Simulation summary

| compound | case | method | remark | transition-state energy relative to the adsorbed state [eV] | transition-state energy relative to the separated reactants [eV] |
|---|---|---|---|---|---|
| low-cristobalite SiO2(101) carrying 4.9 surface-bound OCH3 species per nm² | reaction OMe* + BuSH → SBu* + MeOH (BuSH = butanethiol), A = 1.63 nm² per cell | HSE06-D3(BJ)//r2SCAN+rVV10 | r2SCAN+rVV10 missed its lab check on barriers | 1.87 | 1.37 |